Within DFT (PBEsol), AlIn3P3Sb (Pm, #6) (+1.2% [100] uniaxial strain) is found to have a volume of 26.1 Å^3/atom.